Simulation summary

RuSi in Pm-3m, hafnium impurity atoms dissolved, chemical-potential range limited by precipitation of the pure elements or by vacancies forming spontaneously, without other compounds as competing phases by optB86b-vdW on r2SCAN geometries (remark: the same calculation in r2SCAN missed its lab check; may not be converged with the cell's size; this route is in doubt) => activation energy for Ru-vacancy-mediated diffusion at equilibrium under Ru-rich conditions, referenced to the most stable site 6.63 eV, Q (V_Ru mechanism, equilibrium, Si-rich, from the most stable site) 4.82 eV
TiRu in Pm-3m, tin impurity atoms dissolved, chemical-potential range limited by precipitation of the pure elements or by vacancies forming spontaneously, without other compounds as competing phases by DFT-r2SCAN (remark: this method missed its lab check; this route is in doubt) => activation energy for Ru-vacancy-mediated diffusion at equilibrium under Ru-rich conditions, referenced to the most stable site 9.93 eV, Q (V_Ti mechanism, equilibrium, Ru-rich, from the most stable site) 4.73 eV, Q (V_Ru mechanism, equilibrium, Ti-rich, from the most stable site) 5.31 eV, activation energy for Ti-vacancy-mediated diffusion at equilibrium under Ti-rich conditions, referenced to the most stable site 6.90 eV
Al₃Ru₂ in I4/mmm, zirconium impurity atoms dissolved, chemical-potential range limited by precipitation of the pure elements or by vacancies forming spontaneously, without other compounds as competing phases by optB86b-vdW on r2SCAN geometries (remark: the same calculation in r2SCAN missed its lab check; this route is in doubt) => activation energy for Ru-vacancy-mediated diffusion at equilibrium under Ru-rich conditions, referenced to the most stable site 7.76 eV, Q (V_Al mechanism, equilibrium, Ru-rich, from the most stable site) 3.16 eV, Q (V_Ru mechanism, equilibrium, Al-rich, from the most stable site) 3.38 eV, activation energy for Al-vacancy-mediated diffusion at equilibrium under Al-rich conditions, referenced to the most stable site 4.36 eV